BaYCuCoO5 in P4/nmm by r2SCAN+U => max. atomic-sphere spin moment m_s 2.71 Bohr magnetons
Ca2FeAlO5 in Pnma by r2SCAN+U => max. atomic-sphere spin moment m_s 3.71 Bohr magnetons, mean spin-splitting energy over the uppermost 1 eV of the occupied bands 0.015 eV, mean spin splitting ⟨ΔE_s⟩ of the empty bands (lowest 1 eV) 0.005 eV, ΔE (lowest non-altermagnetic order minus lowest altermagnetic order) 0.3 meV per magnetic atom
Co4Ga3Sn in R-3m by r2SCAN => max. atomic-sphere spin moment m_s 0.99 Bohr magnetons
Na5CoO2S in P4/mmm by r2SCAN => max. atomic-sphere spin moment m_s 1.69 Bohr magnetons
Rb2NiMnSe4 in Fddd by r2SCAN+rVV10 => max. atomic-sphere spin moment m_s 3.23 Bohr magnetons
Ce4B4I5 in C2/m by r2SCAN+rVV10 => max. atomic-sphere spin moment m_s 0.99 Bohr magnetons
Na3Tc2O6 in C2/m by r2SCAN => max. atomic-sphere spin moment m_s 1.37 Bohr magnetons
Ba5SrCa5 in P-6m2 by r2SCAN => max. atomic-sphere spin moment m_s 0.19 Bohr magnetons